Crystal  Space group  Case  Theory  Shortest distance from Rh to the nearest Rh [Å]  Shortest distance from Rh to the nearest Ti [Å]  Shortest distance from Rh to the nearest Si [Å]  Shortest distance from Ti to the nearest Ti [Å]  Shortest distance from Ti to the nearest Si [Å]  Shortest distance from Si to the nearest Si [Å]
Si2Ti  Fddd, no. 70  Rh randomly substituted for Ti, concentration 9% on the titanium sublattice, 2.9 per 100 sites overall  DFT-PBEsol  3.23  3.13  2.46  3.13  2.48  2.45